{"compound": "SiTeO4", "space_group": "Cmmm", "method": "MACE-MPA-0+D3(BJ) (machine-learned potential)", "shear modulus (Hill average) [GPa]": 75.85, "Young's modulus (Hill average) [GPa]": 204.7, "Poisson's ratio (Hill average)": 0.349, "longitudinal speed of sound in a polycrystal [km/s]": 7.689, "transverse speed of sound in a polycrystal [km/s]": 3.702, "elastic Debye temperature [K]": 557.4}
{"compound": "LiInSnO4", "space_group": "#26", "method": "SevenNet-l3i5 (machine-learned potential)", "shear modulus (Hill average) [GPa]": 51.87, "Young's modulus (Hill average) [GPa]": 132.7, "Poisson's ratio (Hill average)": 0.279, "longitudinal speed of sound in a polycrystal [km/s]": 5.435, "transverse speed of sound in a polycrystal [km/s]": 3.010, "elastic Debye temperature [K]": 428.9}